{"formula": "Ir(acac)3(ads) → Ir(acac)2(ads) + acac(ads) on C2H5-precovered Ir(111) (3.1 C2H5/nm²)", "case": "1.61 nm² cell, acac: acetylacetonate", "xc": "rev-vdW-DF2", "remark": "DFT didn't follow the whole path", "d_TS(Ir-O), breaking bond [Å]": 2.04, "transition-state imaginary-mode wavenumber with immobile slab atoms, sign dropped [1/cm]": 86, "Bader charge on the adsorbate in the transition state (net) [e]": -0.28, "ZPE correction to E_a,fwd [eV]": 0.00}